{"formula": "alpha-Al2O3", "sg": "#167", "case": "O vacancy defect, net spin 0 μB at charge +2 and 1 μB at charge +1", "xc": "HISS", "remark": "such values missed their lab check", "vertical emission energy if radiative (electron capture at charge +2) [eV]": 3.61, "vertical photoionization energy (electron release from charge +1) [eV]": 6.92, "vertical emission energy if radiative (hole capture at charge +1) [eV]": 2.53, "vertical photoionization energy (hole release from charge +2) [eV]": 5.83}
{"formula": "monoclinic HfO2", "sg": "#14", "case": "C replacing O, on the O site with 3 Hf neighbours at a mean 2.08 Å, net spin 0 μB at charge +4 and 1 μB at charge +3, in a metastable form at charge +4", "xc": "DFT-HSE06", "remark": "it has rearranged away from the named sites; the host also self-traps holes; such energies were too low in their lab check", "vertical emission energy if radiative (hole capture at charge +3) [eV]": 1.04, "vertical photoionization energy (hole release from charge +4) [eV]": 3.76}
{"formula": "β-Ga2O3", "case": "Mn replacing Ga, on the Ga site with 6 O neighbours at a mean 2.00 Å, net spin 3 μB at charge +1 and 4 μB at charge 0", "xc": "DFT-HSE06", "remark": "such energies were too low in their lab check", "vertical emission energy if radiative (electron capture at charge +1) [eV]": 0.74, "vertical photoionization energy (electron release from charge 0) [eV]": 3.34}
{"formula": "beta-N4Si3", "case": "Si self-interstitial, net spin 1 μB at charge -3 and 0 μB at charge -4, in a metastable form at charge -4", "xc": "DD-r2SCAN", "remark": "an unsure charge correction; such values missed their lab check", "vertical emission energy if radiative (electron capture at charge -3) [eV]": 0.05, "vertical photoionization energy (electron release from charge -4) [eV]": 1.35, "vertical emission energy if radiative (hole capture at charge -4) [eV]": 5.60, "vertical photoionization energy (hole release from charge -3) [eV]": 6.90}
{"formula": "diamond cubic Si", "sg": "#227", "case": "Ni substitutional, net spin 1 μB at charge +1 and 0 μB at charge 0", "xc": "DFT-r2SCAN", "remark": "the spin is unsure; such energies were too low in their lab check", "vertical emission energy if radiative (electron capture at charge +1) [eV]": 0.59, "vertical photoionization energy (hole release from charge +1) [eV]": 0.19}
{"formula": "4H-SiC", "sg": "P63mc", "case": "Nb on Si's site, on the quasi-cubic site of Si, net spin 0 μB at charge +1 and 1 μB at charge 0", "xc": "DFT-r2SCAN", "remark": "such energies were too low in their lab check", "vertical emission energy if radiative (electron capture at charge +1) [eV]": 0.51, "vertical photoionization energy (electron release from charge 0) [eV]": 1.17, "vertical emission energy if radiative (hole capture at charge 0) [eV]": 1.44, "vertical photoionization energy (hole release from charge +1) [eV]": 2.10}
{"formula": "monoclinic O2Zr", "case": "S replacing O, on the O site with 3 Zr neighbours at a mean 2.09 Å, net spin 1 μB at charge +1 and 0 μB at charge 0", "xc": "DFT-HSE06", "remark": "it has rearranged away from the named sites; one charge is never the lowest (negative U); the host also self-traps holes; such energies were too low in their lab check", "vertical emission energy if radiative (hole capture at charge 0) [eV]": 0.57, "vertical photoionization energy (hole release from charge +1) [eV]": 3.05}
{"formula": "hexagonal GaN", "case": "Ni in an interstitial position, net spin 2 μB at charge +2 and 1 μB at charge +1", "xc": "DFT-r2SCAN", "remark": "such energies were too low in their lab check", "vertical emission energy if radiative (electron capture at charge +2) [eV]": 0.70, "vertical photoionization energy (hole release from charge +2) [eV]": 1.67}
{"formula": "alpha-quartz O2Si", "sg": "#154", "case": "complex of F in an interstitial position and H in an interstitial position, net spin 1 μB at charge +1 and 0 μB at charge 0, in a metastable form at charge +1", "xc": "DD-r2SCAN", "remark": "such values missed their lab check", "vertical emission energy if radiative (electron capture at charge +1) [eV]": 6.99, "vertical photoionization energy (hole release from charge +1) [eV]": 3.59}
{"formula": "zinc-blende GeSi", "case": "complex of Ga replacing Si and a Si vacancy defect, an ordered alloy, net spin 1 μB at charge 0 and 0 μB at charge -1", "xc": "DFT-r2SCAN", "remark": "the same atoms are lower as another defect; the spin is unsure; may be a broken-symmetry spin state; such energies were too low in their lab check", "vertical emission energy if radiative (electron capture at charge 0) [eV]": 0.58, "vertical photoionization energy (electron release from charge -1) [eV]": 0.65, "vertical emission energy if radiative (hole capture at charge -1) [eV]": 0.13, "vertical photoionization energy (hole release from charge 0) [eV]": 0.19}
{"formula": "diamond-cubic Ge", "sg": "Fd-3m", "case": "Sb on Ge's site next to a vacancy of Ge, net spin 1 μB at charge 0 and 2 μB at charge -1", "xc": "DFT-HSE06", "remark": "the spin is unsure; depends on the cell's size; such energies were too low in their lab check", "vertical emission energy if radiative (electron capture at charge 0) [eV]": 0.53, "vertical photoionization energy (electron release from charge -1) [eV]": 0.64, "vertical emission energy if radiative (hole capture at charge -1) [eV]": 0.15, "vertical photoionization energy (hole release from charge 0) [eV]": 0.26}
{"formula": "GaInO4Zn", "sg": "#10", "case": "complex of F in an interstitial position and H in an interstitial position, with its cations ordered, net spin 2 μB at charge +2 and 1 μB at charge +1", "xc": "HISS", "remark": "the same atoms are lower as another defect; such values missed their lab check", "vertical emission energy if radiative (electron capture at charge +2) [eV]": 2.12, "vertical photoionization energy (hole release from charge +2) [eV]": 1.92}